Computed values

1. Mn3FeP4 (Pm): r2SCAN volume per atom 12.1 Å³ per atom
2. CuCrO2(1-102) [R-3m] on a Ga2O3(100) [C2/m] substrate: r²SCAN+rVV10 with HSE06 band edges valence band discontinuity ΔEv (positive if higher in CuCrO2) 2.20 eV, conduction band discontinuity ΔEc (positive if higher in CuCrO2) 1.29 eV
3. W/CdZnTe2(110): r2SCAN specific interfacial energy 2.09 J m-2
4. I-42m Cu2HgGeS4(001) on F-43m GaP(110), fit 2: r²SCAN+rVV10 work of separation W_sep 0.514 J m-2, smallest cross-interface atomic separation 2.24 angstrom, interfacial dipole 0.576 eV
5. InGa4As4P (R3m): HSE06 calculated energy band gap 1.31 eV
6. F-43m BeTe(110) on I4/mmm Ba2SnO4(001): r²SCAN+rVV10 work of separation W_sep 0.632 J m-2, smallest cross-interface atomic separation 1.47 angstrom, interfacial dipole 2.86 eV
7. TiO2(100) [P4_2/mnm]/ThOTe(001) [P4/nmm]: r²SCAN+rVV10 work of separation W_sep 0.230 J m-2, smallest cross-interface atomic separation 3.24 angstrom, interfacial dipole 0.132 eV
8. Rh(100) [Fm-3m]/SrZnF4(001) [I4_1/a]: r²SCAN+rVV10 (remark: this method failed a lab check: work of separation) work of separation W_sep 0.727 J m-2